Simulation summary

ordered Cd0.25Zn0.375Hg0.375S0.25Te0.75 in C2
functional: DFT (r2SCAN)
mean interatomic distance between mercury and its 4 nearest neighbouring atoms: 2.795 Å
mean interatomic distance between zinc and its 4 nearest neighbouring atoms: 2.600 Å

Fe2Co2Ge (0001) in R-3m, 12.4 Å film
functional: DFT (LDA)
vacuum work function: 4.46 eV